First-principles data

Q: What does DFT-r2SCAN give for ScHf5N5 (#12)?
A: The first-neighbor distance r(Hf–N) is 2.20 Å and the first-neighbor distance r(Sc–N) is 2.24 Å.

Q: What does DFT-r2SCAN give for RbYSiO4 (#11)?
A: The first-neighbor distance r(Si–O) is 1.62 Å, the first-neighbor distance r(Y–O) is 2.27 Å and the first-neighbor distance r(Rb–O) is 2.81 Å.

Q: What does DFT-r2SCAN give for Na4MnGe2Se6 (#5)?
A: The first-neighbor distance r(Ge–Se) is 2.35 Å, the first-neighbor distance r(Mn–Se) is 2.75 Å and the first-neighbor distance r(Na–Se) is 2.94 Å.

Q: What does DFT-r2SCAN give for NbVPd4 (C2/m)?
A: The first-neighbor distance r(Nb–Pd) is 2.73 Å and the first-neighbor distance r(V–Pd) is 2.73 Å.

Q: What does DFT-r2SCAN give for Sr3InTi2O9 (#164)?
A: The first-neighbor distance r(Ti–O) is 1.89 Å, the first-neighbor distance r(In–O) is 2.11 Å and the first-neighbor distance r(Sr–O) is 2.78 Å.

Q: What does DFT-r2SCAN give for Sc6Au5Ga (#65)?
A: The first-neighbor distance r(Sc–Au) is 2.80 Å and the first-neighbor distance r(Sc–Ga) is 2.93 Å.

Task: estimate the r2SCAN+rVV10 result for C8H18O12U (P-1).
Answer: first-neighbor distance r(H–O) 0.98 Å, first-neighbor distance r(H–C) 1.09 Å, first-neighbor distance r(C–O) 1.23 Å and first-neighbor distance r(U–O) 1.77 Å

Task: estimate the DFT-r2SCAN result for SrFe2P4 (I4/mmm).
Answer: first-neighbor distance r(Fe–P) 2.15 Å and first-neighbor distance r(Sr–P) 3.12 Å

Q: What does DFT-r2SCAN give for Ba3SrCa12 (P4/mmm)?
A: The first-neighbor distance r(Ca–Ca) is 4.03 Å, the first-neighbor distance r(Sr–Ca) is 4.03 Å and the first-neighbor distance r(Ba–Ca) is 4.07 Å.

Task: estimate the DFT-r2SCAN result for CaZrZn2 (#123).
Answer: first-neighbor distance r(Zr–Zn) 2.86 Å and first-neighbor distance r(Ca–Zn) 3.17 Å

Q: What does DFT-r2SCAN give for ordered Ag3AuSe1.5S0.5 (#5)?
A: The first-neighbor distance r(Au–S) is 2.36 Å, the first-neighbor distance r(Au–Se) is 2.47 Å, the first-neighbor distance r(Ag–S) is 2.65 Å and the first-neighbor distance r(Ag–Se) is 2.73 Å.

Q: What does DFT-r2SCAN give for ordered In0.5Al0.5F2 (#140)?
A: The first-neighbor distance r(Al–F) is 1.78 Å and the first-neighbor distance r(In–F) is 2.90 Å.

Task: estimate the r2SCAN+rVV10 result for C16H22N8O (#5).
Answer: first-neighbor distance r(H–O) 1.00 Å, first-neighbor distance r(H–N) 1.02 Å, first-neighbor distance r(C–H) 1.08 Å, first-neighbor distance r(C–N) 1.33 Å and first-neighbor distance r(N–N) 1.36 Å

Q: What does r2SCAN+U give for Sr3Co2O6 (C2)?
A: The first-neighbor distance r(Co–O) is 1.78 Å and the first-neighbor distance r(Sr–O) is 2.36 Å.

Task: estimate the DFT-r2SCAN result for LuMnSi (#62).
Answer: first-neighbor distance r(Mn–Si) 2.53 Å and first-neighbor distance r(Lu–Si) 2.89 Å

Task: estimate the DFT-r2SCAN result for Ti2V2Ga (#12).
Answer: first-neighbor distance r(V–V) 2.52 Å, first-neighbor distance r(Ti–V) 2.63 Å and first-neighbor distance r(V–Ga) 2.75 Å

Q: What does DFT-r2SCAN give for Zr6Au16Al7 (#225)?
A: The first-neighbor distance r(Au–Al) is 2.57 Å and the first-neighbor distance r(Zr–Au) is 2.92 Å.

Task: estimate the DFT-r2SCAN result for MnSc3S6 (#146).
Answer: first-neighbor distance r(Mn–S) 2.46 Å and first-neighbor distance r(Sc–S) 2.54 Å

Task: estimate the r2SCAN+rVV10 result for Tl3Y2ScTe6 (#12).
Answer: first-neighbor distance r(Sc–Te) 2.96 Å, first-neighbor distance r(Y–Te) 3.07 Å and first-neighbor distance r(Tl–Te) 3.40 Å

Task: estimate the r2SCAN+rVV10 result for C26H36N2O2 (#2).
Answer: first-neighbor distance r(H–O) 1.01 Å, first-neighbor distance r(C–H) 1.09 Å, first-neighbor distance r(C–O) 1.36 Å, first-neighbor distance r(C–C) 1.39 Å and first-neighbor distance r(C–N) 1.47 Å

Task: estimate the r2SCAN+U result for KSrFeCmO6 (#216).
Answer: first-neighbor distance r(Fe–O) 1.95 Å, dNN(Cm–O) 2.09 Å, first-neighbor distance r(K–O) 2.86 Å and first-neighbor distance r(Sr–O) 2.86 Å

Q: What does r2SCAN+U+rVV10 give for InCrBr3 (#14)?
A: The first-neighbor distance r(Cr–Br) is 2.53 Å and the first-neighbor distance r(In–Br) is 3.14 Å.

Q: What does DFT-r2SCAN give for Mg2IrAg (#225)?
A: The first-neighbor distance r(Mg–Ag) is 2.75 Å and the first-neighbor distance r(Mg–Ir) is 2.75 Å.

Q: What does r2SCAN+rVV10 give for RbAuSe (#51)?
A: The first-neighbor distance r(Au–Se) is 2.46 Å and the first-neighbor distance r(Rb–Au) is 3.51 Å.

Task: estimate the DFT-r2SCAN result for HoErY2N4 (#10).
Answer: first-neighbor distance r(Er–N) 2.42 Å, first-neighbor distance r(Ho–N) 2.43 Å and first-neighbor distance r(Y–N) 2.44 Å

Task: estimate the DFT-r2SCAN result for Ca4Pd4Sn3 (#15).
Answer: first-neighbor distance r(Pd–Sn) 2.63 Å and first-neighbor distance r(Ca–Pd) 2.96 Å

Task: estimate the r2SCAN+rVV10 result for C7H8AuBrN2 (P-1).
Answer: first-neighbor distance r(H–C) 1.07 Å, first-neighbor distance r(C–C) 1.20 Å, first-neighbor distance r(N–C) 1.35 Å, first-neighbor distance r(Au–C) 1.98 Å and first-neighbor distance r(Au–Br) 2.43 Å

Task: estimate the DFT-r2SCAN result for SrZrN2 (#141).
Answer: first-neighbor distance r(Zr–N) 2.18 Å and first-neighbor distance r(Sr–N) 2.47 Å

Q: What does DFT-r2SCAN give for Mn14CoRu (#65)?
A: The first-neighbor distance r(Mn–Co) is 2.54 Å, the first-neighbor distance r(Mn–Mn) is 2.58 Å and the first-neighbor distance r(Mn–Ru) is 2.63 Å.

Task: estimate the r2SCAN+U result for NaYbMnO3 (#63).
Answer: first-neighbor distance r(Mn–O) 1.92 Å, first-neighbor distance r(Yb–O) 2.20 Å and first-neighbor distance r(Na–O) 2.46 Å

Q: What does r2SCAN+rVV10 give for CsSb (#19)?
A: The first-neighbor distance r(Sb–Sb) is 2.86 Å and the first-neighbor distance r(Cs–Sb) is 3.78 Å.

Task: estimate the r2SCAN+U result for Bi2FeF8 (#12).
Answer: first-neighbor distance r(Fe–F) 1.99 Å and first-neighbor distance r(Bi–F) 2.15 Å